{"formula": "Mg₃Zn₂O₅", "sg": "R-3m", "xc": "DFT (LDA)", "electron effective mass [m_0]": 0.29}